α-cristobalite SiO2(101) surface with 4.9 single silanol groups per nm², band of the O-H stretch of weakly hydrogen-bonded OH bonded to Si (one mode per cell) at the reacting site before the step O-SiMe3* + SiH(NMe2)3 → O-SiH(NMe2)2* + SiMe3(NMe2) (earlier: SiMe3(NMe2) binds at O-H and loses NMe2 as HNMe2), lateral cell size 1.6 nm²
functional: r2SCAN+rVV10
remark: such values missed their lab check in r2SCAN+rVV10
harmonic frequency: 3695 cm^-1
harmonic freq. (deuterated, H → D): 2691 cm^-1